| compound | space group | functional | result |
|---|---|---|---|
| Co2TlNaCl6 | C2/c | r²SCAN+U+rVV10 | sizes of spin moments (with spin-orbit coupling, Co) 2.56 μB |
| UNiLiSe3 | P21/m | r2SCAN meta-GGA | sizes of spin moments (with spin-orbit coupling, Ni) 0.78 μB; sizes of spin moments (with spin-orbit coupling, U) 1.87 μB; net spin moment (with spin-orbit coupling) 0.95 μB per formula unit |
| Ta2AgO6 | P4/mmm | r2SCAN meta-GGA | sizes of spin moments (with spin-orbit coupling, Ag) 0.17 μB; net spin moment (with spin-orbit coupling) 0.99 μB per formula unit |
| FeRb2I4 | P21 | r²SCAN+U+rVV10 | sizes of spin moments (with spin-orbit coupling, Fe) 3.57 μB |
| gadolinium tantalate | Cmc21 | r2SCAN meta-GGA | sizes of spin moments (with spin-orbit coupling, Gd) 6.82 μB |
| Np5US6 | C2/m | r2SCAN meta-GGA | sizes of spin moments (with spin-orbit coupling, U) 2.13 μB; sizes of spin moments (with spin-orbit coupling, Np) 3.47 μB |
| NiFeHf4 | I422 | r2SCAN meta-GGA | sizes of spin moments (with spin-orbit coupling, Fe) 1.28 μB; sizes of spin moments (with spin-orbit coupling, Ni) 0.15 μB |
| FeGeOTe | Pbcm | r²SCAN+rVV10 | sizes of spin moments (with spin-orbit coupling, Fe) 3.23 μB |
| GaPt2Ni4 | P1 | r2SCAN meta-GGA | sizes of spin moments (with spin-orbit coupling, Pt) 0.16 μB; net spin moment (with spin-orbit coupling) 2.61 μB per formula unit |
| Rb2UPuO6 | Fm-3m | r²SCAN+U | sizes of spin moments (with spin-orbit coupling, Pu) 3.38 μB; net spin moment (with spin-orbit coupling) 3.83 μB per formula unit |
| YbO2H2Cl | P21/m | r²SCAN+rVV10 | sizes of spin moments (with spin-orbit coupling, Yb) 0.86 μB |
| Pt3Pd4Mn2 | C2/m | r2SCAN meta-GGA | sizes of spin moments (with spin-orbit coupling, Mn) 4.12 μB |
| PuP | Fm-3m | r2SCAN meta-GGA | sizes of spin moments (with spin-orbit coupling, Pu) 4.46 μB; sizes of spin moments (with spin-orbit coupling, P) 0.16 μB; net spin moment (with spin-orbit coupling) 4.79 μB per formula unit |
| PuTlK2O6 | Fm-3m | r2SCAN meta-GGA | sizes of spin moments (with spin-orbit coupling, Pu) 1.10 μB |
| Rb2Np3ZrO12 | R-3m | r2SCAN meta-GGA | sizes of spin moments (with spin-orbit coupling, Np) 0.92 μB |
| UNaS3 | P21/m | r²SCAN+rVV10 | sizes of spin moments (with spin-orbit coupling, U) 1.02 μB |
| PuBi2AgO8 | C2/m | r2SCAN meta-GGA | sizes of spin moments (with spin-orbit coupling, Pu) 0.94 μB |
| Pt5Ni7 | C2/m | r2SCAN meta-GGA | sizes of spin moments (with spin-orbit coupling, Pt) 0.33 μB; net spin moment (with spin-orbit coupling) 7.59 μB per formula unit |
| Nb2Cr3Ir | P63/mmc | r2SCAN meta-GGA | sizes of spin moments (with spin-orbit coupling, Cr) 1.66 μB |
| CrScTeO6 | P-31c | r²SCAN+U | sizes of spin moments (with spin-orbit coupling, Cr) 2.41 μB |
| InPtSr2O6 | P21/c | r2SCAN meta-GGA | sizes of spin moments (with spin-orbit coupling, Pt) 0.13 μB; net spin moment (with spin-orbit coupling) 0.38 μB per formula unit |
| Ni2Rh3Pt8 | P-1 | r2SCAN meta-GGA | sizes of spin moments (with spin-orbit coupling, Ni) 1.10 μB; sizes of spin moments (with spin-orbit coupling, Rh) 0.69 μB; sizes of spin moments (with spin-orbit coupling, Pt) 0.27 μB; net spin moment (with spin-orbit coupling) 6.20 μB per formula unit |
| MnCe2Tl2Se6 | C2/m | r²SCAN+rVV10 | sizes of spin moments (with spin-orbit coupling, Ce) 0.18 μB; sizes of spin moments (with spin-orbit coupling, Mn) 4.36 μB; net spin moment (with spin-orbit coupling) 4.99 μB per formula unit |
| La2Pu2O7 | Fd-3m | r²SCAN+U | sizes of spin moments (with spin-orbit coupling, Pu) 3.39 μB; net spin moment (with spin-orbit coupling) 7.69 μB per formula unit |